Compound, Space group, System, Functional, Remark, Result
hcp Al, P63/mmc, -, DFT-HSE06, -, electronic density of states near the Fermi level (within about 0.4 eV) 0.363 states/eV per atom
CSi3, Pmmn, -, r2SCAN+rVV10, -, electronic density of states near the Fermi level (within about 0.4 eV) 0.072 states/eV per atom
gamma-N3Nb4, I4/mmm, "Se(N) center (site 1 of 2), 1 out of 15", r2SCAN+SOC, -, electronic density of states near the Fermi level (within about 0.4 eV) 0.395 states/eV per atom
D022 Al3V, I4/mmm, -, DFT-r2SCAN, -, electronic density of states near the Fermi level (within about 0.4 eV) 0.246 states/eV per atom
C8Hf2Nb3Ta3, C2/m, "N(C) center (next to 1 Hf, 2 Nb and 3 Ta), 12.5% N-doped", GAM, -, electronic density of states near the Fermi level (within about 0.4 eV) 0.300 states/eV per atom
AgLa2Pd4Si3, P-4m2, -, DFT-PBEsol, -, electronic density of states near the Fermi level (within about 0.4 eV) 0.584 states/eV per atom
MoNTa, P4/nmm, -, mBEEF, -, electronic density of states near the Fermi level (within about 0.4 eV) 0.275 states/eV per atom
L12 Pt3Sn, Pm-3m, -, rev-vdW-DF2, -, electronic density of states near the Fermi level (within about 0.4 eV) 0.344 states/eV per atom
Hf3Ir10Ta3, P2/m, -, DFT-r2SCAN, -, electronic density of states near the Fermi level (within about 0.4 eV) 0.443 states/eV per atom; ΔE_mix vs. Pbam Hf3Ir5 and Pbam Ta3Ir5 3.029 meV/atom
In5S7, C2/m, -, DFT-PBEsol, -, electronic density of states near the Fermi level (within about 0.4 eV) 0.152 states/eV per atom
MgPSr3, Pm-3m, "As(P) center, 1 out of 8", DFT-PBEsol, -, electronic density of states near the Fermi level (within about 0.4 eV) 0.907 states/eV per atom
Ge3Si2Sn3, Pm, "Sb(Sn) center (next to 3 Ge and 1 Sn), 1 out of 12", DFT (LDA), doubtful, electronic density of states near the Fermi level (within about 0.4 eV) 0.157 states/eV per atom
NbO8V3, Pm, -, DFT-PBEsol, -, electronic density of states near the Fermi level (within about 0.4 eV) 0.344 states/eV per atom; spin polarization near EF 66.51 %; highest spin moment of any atom 1.110 μB
Hf2TiPt2NiAl3, Amm2, -, BLYP, -, electronic density of states near the Fermi level (within about 0.4 eV) 0.538 states/eV per atom
S2Se2SnTe2W2, P1, -, rev-vdW-DF2, -, electronic density of states near the Fermi level (within about 0.4 eV) 0.336 states/eV per atom; ΔE_mix vs. Cm W2SnS4Se2 and Cm W2SnTe4Se2 11.38 meV/atom
Ir3Zn, P-6m2, -, DFT-PBEsol, -, electronic density of states near the Fermi level (within about 0.4 eV) 0.962 states/eV per atom
Sr3IrN3, P63/m, -, DFT-HSE06, -, electronic density of states near the Fermi level (within about 0.4 eV) 0.406 states/eV per atom
Ag5Al3Sr2, C222, -, DFT-PBEsol, -, electronic density of states near the Fermi level (within about 0.4 eV) 0.359 states/eV per atom
GeSn, P-4m2, "neutral Cu(i) center, 32-atom supercell", DFT-PBEsol, -, electronic density of states near the Fermi level (within about 0.4 eV) 0.173 states/eV per atom
BiIn2Mg, P4/mmm, -, DFT (LDA), doubtful, electronic density of states near the Fermi level (within about 0.4 eV) 0.437 states/eV per atom
Co4PdPt3, P4/mmm, -, DFT-r2SCAN, -, electronic density of states near the Fermi level (within about 0.4 eV) 0.854 states/eV per atom; spin polarization near EF -65.45 %; highest spin moment of any atom 2.122 μB
Sr2Au4InSi3, P-4m2, "Pt substituting for Au (site 1 of 3), 25% Pt", SCAN, -, electronic density of states near the Fermi level (within about 0.4 eV) 0.393 states/eV per atom
Au3Ba4Zn, Pmm2, -, DFT-r2SCAN, -, electronic density of states near the Fermi level (within about 0.4 eV) 0.755 states/eV per atom
MoNb2Si2Ti3, C2, -, DFT-PBEsol, -, electronic density of states near the Fermi level (within about 0.4 eV) 1.147 states/eV per atom; ΔE_mix vs. P-4m2 Nb5MoSi2 and P-4m2 Ti5MoSi2 -3.643 meV/atom
Ag6AlIn, P4/mmm, "Cd(Ag) center (next to 8 Ag, 2 Al and 2 In), 1 out of 24", OFR2, -, electronic density of states near the Fermi level (within about 0.4 eV) 0.293 states/eV per atom
InOSr3, Pmma, "neutral V(O) center, 30-atom supercell", r2SCAN+D3(BJ), -, electronic density of states near the Fermi level (within about 0.4 eV) 0.581 states/eV per atom
1T-PdTe2, -, -, DFT (LDA), -, electronic density of states near the Fermi level (within about 0.4 eV) 0.497 states/eV per atom
RuCo2Cu, I-4m2, -, DFT-r2SCAN, -, electronic density of states near the Fermi level (within about 0.4 eV) 0.572 states/eV per atom; spin polarization near EF -32.14 %; highest spin moment of any atom 2.090 μB
MgLa9Sn2, P4/mmm, -, DFT-r2SCAN, -, electronic density of states near the Fermi level (within about 0.4 eV) 1.229 states/eV per atom
Hf5IrGa2, Fmmm, "neutral Hf vacancy (4-fold site), 32-atom cell", HISS, -, electronic density of states near the Fermi level (within about 0.4 eV) 0.716 states/eV per atom
CdCu2Yb5, I4/mcm, "neutral V(Cd) center, 32-atom supercell", DFT-PBEsol, "doubtful: the average over energy may be far from the value at the Fermi level itself, and can even change the other way", electronic density of states near the Fermi level (within about 0.4 eV) 6.386 states/eV per atom
SiTa2, I4/mcm, -, optB88-vdW, -, electronic density of states near the Fermi level (within about 0.4 eV) 0.598 states/eV per atom